Computed values

HSE run on MgZn6Ga2 (Immm), (010) surface, 7.4 Å film finished: calculated energy gap = 0.0 eV
MGGAC run on Na2TiO3, (001) slab, about 8 Å thick, with Ag for the outermost Na finished: calculated energy gap = 2.9 eV
HSE run on rhombohedral Co2AgCu(11-20) (R3m), 7.8 Å film finished: calculated energy gap = 0.0 eV
HSE12s run on tetragonal Sc5SiS4(110) (I4/m), 17.5 Å film finished: calculated energy gap = 0.0 eV
HSE run on CoNi2, (001) slab, about 10 Å thick, with Si for the outermost Ni finished: calculated energy gap = 0.0 eV
PBE0 run on monoclinic InAl2GaBP5 (Cm) finished: calculated energy gap = 1.7 eV
HSE06+D3(BJ) run on InBi3SSeTe4 (Cm) finished: calculated energy gap = 1.0 eV
HISS run on trigonal KLiPdCl6(11-20) (P312), 6.3 Å film finished: calculated energy gap = 3.6 eV
HISS run on monoclinic EuI2 finished: calculated energy gap = 3.9 eV
HISS run on trigonal MgZn2N2(11-20) (P-3m1), 6.6 Å film finished: calculated energy gap = 2.3 eV
HSE run on Ni5GeAs2, (001) slab, about 11 Å thick (on the ordered crystal's own axes), with Bi for the outermost As finished: calculated energy gap = 0.0 eV
GGA-PBEsol run on Sc4FeGa, (010) film, about 12 Å thick (on the ordered crystal's own axes), with Ti for the outermost Sc finished: calculated energy gap = 0.0 eV
HSE run on rhombohedral NaTbSe2 (R-3m) finished: calculated energy gap = 2.5 eV
HSE run on tetragonal HfTa2Al2 (P4/mbm) finished: calculated energy gap = 0.0 eV
HISS run on Mg2CuAl, (0001) film, about 13 Å thick (on the ordered crystal's own axes), with Zn for the outermost Mg finished: calculated energy gap = 0.0 eV
HSE run on monoclinic Li4Bi4SeS3 (Cm) finished: calculated energy gap = 0.0 eV
r2SCAN+SOC run on trigonal Pt2Ga2Al(0001) (P-3m1), 10.3 Å film finished: calculated energy gap = 0.0 eV
HSE run on LiSnS2 (R-3m), (11-20) surface, 9.4 Å film finished: calculated energy gap = 0.0 eV
HSE run on monoclinic Sr2Pd2Zn3(010) (C2/m), 10.3 Å film finished: calculated energy gap = 0.0 eV
r²SCAN run on monoclinic Pt2Cu5(001) (C2/c), 6.8 Å film finished: calculated energy gap = 0.0 eV
HSE run on orthorhombic VPt5Ni6 (Immm) finished: calculated energy gap = 0.0 eV
HSE run on tetragonal Co2VGe2 (I4/mmm) finished: calculated energy gap = 0.0 eV
DFT-LDA run on monoclinic Ba2SrIn2As4(010) (C2/m), 8.7 Å film finished: calculated energy gap = 0.0 eV
GGA-PBEsol run on tetragonal Zn3Se2S (I-4m2) finished: calculated energy gap = 1.4 eV
HSE run on CaCuSn (P-62m), (10-10) surface, 19.1 Å film finished: calculated energy gap = 0.0 eV
HSE run on orthorhombic SrCaInN(110) (Cmcm), 10.6 Å film finished: calculated energy gap = 0.0 eV
SG4 run on trigonal CdZn2S3(10-10) (P31m), 11.7 Å film finished: calculated energy gap = 2.0 eV
HSE run on CaCoNiGe2 (I-4m2), (100) surface, 4.0 Å film finished: calculated energy gap = 0.0 eV
HSE run on tetragonal NbNi(110) (P4/mmm), 13.4 Å film finished: calculated energy gap = 0.0 eV
DSH run on tetragonal BaSrSO (I-4m2) finished: calculated energy gap = 4.0 eV
HSE run on orthorhombic Sr2PdNiAs4 (Amm2) finished: calculated energy gap = 0.0 eV
HSE run on orthorhombic Au8CuIn2(001) (Immm), 5.9 Å film finished: calculated energy gap = 0.0 eV